Calculated properties

We ran DFT (r2SCAN) on Mo4Ta5 (P-3m1) and found that its plasma energy ħω_p is 6.34 eV, its root-mean-square Fermi velocity is 5.77 ×10⁵ m/s, its electrical resistivity times electron MFP is 7.83 ×10⁻¹⁶ Ω m², its minimum unscreened plasma frequency is 5.81 eV, its maximum plasma energy ħω_p is 6.59 eV and its ρλ product along the best axis is 7.37 ×10⁻¹⁶ Ω m².
When ordered Mg1.5Zn1.5Pd (Cmcm) is calculated with DFT (r2SCAN), the plasma energy ħω_p is 6.27 eV, the root-mean-square Fermi velocity is 8.46 ×10⁵ m/s, the electrical resistivity times electron MFP is 11.5 ×10⁻¹⁶ Ω m², the minimum unscreened plasma frequency is 5.56 eV, the maximum plasma energy ħω_p is 7.29 eV and the ρλ product along the best axis is 10.2 ×10⁻¹⁶ Ω m².
When Cu2Zn3 (Fdd2) is calculated with DFT (r2SCAN), the plasma energy ħω_p is 6.64 eV, the root-mean-square Fermi velocity is 10.1 ×10⁵ m/s, the electrical resistivity times electron MFP is 12.4 ×10⁻¹⁶ Ω m², the minimum unscreened plasma frequency is 6.04 eV, the maximum plasma energy ħω_p is 7.29 eV and the ρλ product along the best axis is 10.6 ×10⁻¹⁶ Ω m².
We ran DFT (r2SCAN) on NiRuP (F-43m) and found that its plasma energy ħω_p is 6.26 eV, its root-mean-square Fermi velocity is 6.83 ×10⁵ m/s and its electrical resistivity times electron MFP is 8.75 ×10⁻¹⁶ Ω m².
We ran DFT (r2SCAN) on Mg11Au4In9 (Cmmm) and found that its plasma energy ħω_p is 5.91 eV, its root-mean-square Fermi velocity is 9.04 ×10⁵ m/s, its electrical resistivity times electron MFP is 13.6 ×10⁻¹⁶ Ω m², its minimum unscreened plasma frequency is 5.14 eV, its maximum plasma energy ħω_p is 7.13 eV and its ρλ product along the best axis is 10.3 ×10⁻¹⁶ Ω m².
We ran DFT (r2SCAN) on Y2BC2 (I4/mmm) and found that its plasma energy ħω_p is 4.05 eV, its root-mean-square Fermi velocity is 4.37 ×10⁵ m/s, its electrical resistivity times electron MFP is 15.3 ×10⁻¹⁶ Ω m², its minimum unscreened plasma frequency is 2.87 eV, its maximum plasma energy ħω_p is 5.71 eV and its ρλ product along the best axis is 8.96 ×10⁻¹⁶ Ω m².
When Sn4Sb2P (R-3m) is calculated with r2SCAN+rVV10, the plasma energy ħω_p is 4.85 eV, the root-mean-square Fermi velocity is 8.99 ×10⁵ m/s, the electrical resistivity times electron MFP is 20.1 ×10⁻¹⁶ Ω m², the minimum unscreened plasma frequency is 3.66 eV, the maximum plasma energy ħω_p is 5.34 eV and the ρλ product along the best axis is 16.9 ×10⁻¹⁶ Ω m².
When IrNiMnNb (Pmmm) is calculated with DFT (r2SCAN), the plasma energy ħω_p is 4.60 eV, the root-mean-square Fermi velocity is 4.30 ×10⁵ m/s, the electrical resistivity times electron MFP is 11.3 ×10⁻¹⁶ Ω m², the minimum unscreened plasma frequency is 4.02 eV, the maximum plasma energy ħω_p is 5.28 eV and the ρλ product along the best axis is 9.22 ×10⁻¹⁶ Ω m².
We ran DFT (r2SCAN) on Ga2PdIr (P4/mmm) and found that its plasma energy ħω_p is 6.24 eV, its root-mean-square Fermi velocity is 8.90 ×10⁵ m/s, its electrical resistivity times electron MFP is 11.9 ×10⁻¹⁶ Ω m², its minimum unscreened plasma frequency is 5.50 eV, its maximum plasma energy ħω_p is 7.49 eV and its ρλ product along the best axis is 9.17 ×10⁻¹⁶ Ω m².
We ran DFT (r2SCAN) on InZrRu2 (P4/mmm) and found that its plasma energy ħω_p is 4.63 eV, its root-mean-square Fermi velocity is 5.02 ×10⁵ m/s, its electrical resistivity times electron MFP is 12.2 ×10⁻¹⁶ Ω m², its minimum unscreened plasma frequency is 4.13 eV, its maximum plasma energy ħω_p is 5.50 eV and its ρλ product along the best axis is 9.37 ×10⁻¹⁶ Ω m².
When RhUSi (Pnma) is calculated with DFT (r2SCAN), the plasma energy ħω_p is 1.63 eV, the root-mean-square Fermi velocity is 1.41 ×10⁵ m/s, the electrical resistivity times electron MFP is 30.4 ×10⁻¹⁶ Ω m², the minimum unscreened plasma frequency is 1.46 eV, the maximum plasma energy ħω_p is 1.72 eV and the ρλ product along the best axis is 27.5 ×10⁻¹⁶ Ω m².
When BaFeN3 (C2/m) is calculated with DFT (r2SCAN), the plasma energy ħω_p is 1.32 eV, the root-mean-square Fermi velocity is 2.57 ×10⁵ m/s, the electrical resistivity times electron MFP is 75.3 ×10⁻¹⁶ Ω m², the minimum unscreened plasma frequency is 0.42 eV, the maximum plasma energy ħω_p is 2.15 eV and the ρλ product along the best axis is 29.8 ×10⁻¹⁶ Ω m².
We ran DFT (r2SCAN) on IrSc2 (Pnma) and found that its plasma energy ħω_p is 2.26 eV, its root-mean-square Fermi velocity is 1.74 ×10⁵ m/s, its electrical resistivity times electron MFP is 18.2 ×10⁻¹⁶ Ω m², its minimum unscreened plasma frequency is 2.09 eV, its maximum plasma energy ħω_p is 2.47 eV and its ρλ product along the best axis is 16.0 ×10⁻¹⁶ Ω m².
We ran DFT (r2SCAN) on Ru2YGe3 (Cmcm) and found that its plasma energy ħω_p is 3.22 eV, its root-mean-square Fermi velocity is 4.62 ×10⁵ m/s, its electrical resistivity times electron MFP is 22.7 ×10⁻¹⁶ Ω m², its minimum unscreened plasma frequency is 2.57 eV, its maximum plasma energy ħω_p is 3.80 eV and its ρλ product along the best axis is 17.0 ×10⁻¹⁶ Ω m².
We ran r2SCAN+rVV10 on InBa2Sb2 (Cmc21) and found that its plasma energy ħω_p is 1.83 eV, its root-mean-square Fermi velocity is 4.16 ×10⁵ m/s, its electrical resistivity times electron MFP is 65.7 ×10⁻¹⁶ Ω m², its minimum unscreened plasma frequency is 1.04 eV, its maximum plasma energy ħω_p is 2.75 eV and its ρλ product along the best axis is 32.1 ×10⁻¹⁶ Ω m².
We ran DFT (r2SCAN) on La2RhSi2 (C2/m) and found that its plasma energy ħω_p is 2.58 eV, its root-mean-square Fermi velocity is 2.65 ×10⁵ m/s, its electrical resistivity times electron MFP is 22.6 ×10⁻¹⁶ Ω m², its minimum unscreened plasma frequency is 1.98 eV, its maximum plasma energy ħω_p is 2.87 eV and its ρλ product along the best axis is 17.7 ×10⁻¹⁶ Ω m².
When BaIr2Ge2 (P21/c) is calculated with DFT (r2SCAN), the plasma energy ħω_p is 2.28 eV, the root-mean-square Fermi velocity is 3.61 ×10⁵ m/s, the electrical resistivity times electron MFP is 35.9 ×10⁻¹⁶ Ω m², the minimum unscreened plasma frequency is 1.56 eV, the maximum plasma energy ħω_p is 3.01 eV and the ρλ product along the best axis is 21.0 ×10⁻¹⁶ Ω m².
When Cu5Pt (Cm) is calculated with DFT (r2SCAN), the plasma energy ħω_p is 6.59 eV, the root-mean-square Fermi velocity is 7.92 ×10⁵ m/s, the electrical resistivity times electron MFP is 9.25 ×10⁻¹⁶ Ω m², the minimum unscreened plasma frequency is 6.26 eV, the maximum plasma energy ħω_p is 6.88 eV and the ρλ product along the best axis is 8.74 ×10⁻¹⁶ Ω m².
When PtRhBa6 (Amm2) is calculated with r2SCAN+rVV10, the plasma energy ħω_p is 1.91 eV, the root-mean-square Fermi velocity is 2.77 ×10⁵ m/s, the electrical resistivity times electron MFP is 41.3 ×10⁻¹⁶ Ω m², the minimum unscreened plasma frequency is 1.60 eV, the maximum plasma energy ħω_p is 2.15 eV and the ρλ product along the best axis is 32.5 ×10⁻¹⁶ Ω m².
We ran r2SCAN+rVV10 on AuIrBa2N (P4/mmm) and found that its plasma energy ħω_p is 4.56 eV, its root-mean-square Fermi velocity is 7.31 ×10⁵ m/s, its electrical resistivity times electron MFP is 17.9 ×10⁻¹⁶ Ω m², its minimum unscreened plasma frequency is 3.59 eV, its maximum plasma energy ħω_p is 6.06 eV and its ρλ product along the best axis is 11.2 ×10⁻¹⁶ Ω m².
We ran DFT (r2SCAN) on β-pyrochlore Os2RbO6 and found that its plasma energy ħω_p is 0.75 eV, its root-mean-square Fermi velocity is 1.28 ×10⁵ m/s and its electrical resistivity times electron MFP is 122 ×10⁻¹⁶ Ω m².
When IrSr2Si (R3m) is calculated with r2SCAN+rVV10, the plasma energy ħω_p is 4.30 eV, the root-mean-square Fermi velocity is 5.54 ×10⁵ m/s, the electrical resistivity times electron MFP is 15.7 ×10⁻¹⁶ Ω m², the minimum unscreened plasma frequency is 2.10 eV, the maximum plasma energy ħω_p is 5.05 eV and the ρλ product along the best axis is 11.7 ×10⁻¹⁶ Ω m².
When Zn3CuZr2 (Pmm2) is calculated with DFT (r2SCAN), the plasma energy ħω_p is 3.91 eV, the root-mean-square Fermi velocity is 3.72 ×10⁵ m/s, the electrical resistivity times electron MFP is 12.7 ×10⁻¹⁶ Ω m², the minimum unscreened plasma frequency is 2.94 eV, the maximum plasma energy ħω_p is 4.97 eV and the ρλ product along the best axis is 7.98 ×10⁻¹⁶ Ω m².
When VTiN2 (P4/mmm) is calculated with DFT (r2SCAN), the plasma energy ħω_p is 3.05 eV, the root-mean-square Fermi velocity is 3.16 ×10⁵ m/s, the electrical resistivity times electron MFP is 18.5 ×10⁻¹⁶ Ω m², the minimum unscreened plasma frequency is 1.41 eV, the maximum plasma energy ħω_p is 3.60 eV and the ρλ product along the best axis is 13.6 ×10⁻¹⁶ Ω m².